1. Mn4AlFeCo2C8 (space group C2): DFT (PBEsol) average bond length from Fe to its 4 closest atoms 1.829 Å, average bond length from Al to its 4 closest atoms 2.004 Å
2. Ti2VSi2 (space group P4/mbm), (100) surface plane, 12.9 Å film: PET-OMat-S (machine-learned potential) surface energy per unit area 2.49 J m⁻²
3. Y3CuSnS7 (space group P6_3), P atom occupying a S lattice site (PS) (site 1 of 3), 1 in 14: r2SCAN meta-GGA lattice parameter along the a axis 9.714 Å, cell length c 6.348 Å, ⟨dNN⟩ at the dopant site 2.390 Å, per-atom volume change ΔV/V0 0.960 %
4. In9GaSnPb (space group Pmm2): PET-OMAD-S (machine-learned potential) (remark: doubtful: it relaxed to a cell whose proportions differ from the given one's by over 8%) volume per atom 25.5 A^3/atom
5. Ca2RhF8 (space group C2/m): DFT-LDA DOS within ~0.4 eV of EF 0.413 states/eV per atom, spin polarization around the Fermi energy -53.33 %
6. W3GaAl3Ge2 (space group C2), (001) surface, 13.3 Å film: DFT (PBEsol) DOS within ~0.2 eV of EF 0.465 states/eV per atom
7. Sr3Al2Ge4 (space group C2/m): r2SCAN meta-GGA volume per atom 24.5 A^3/atom
8. TiSn3S4Te4 (space group C2), Bi atom occupying a Sn lattice site (BiSn) (next to 2 S and 4 Te), 1 in 6: rev-vdW-DF2 (remark: doubtful: it includes the strain energy of another functional's geometry) substitution energy 0.23 eV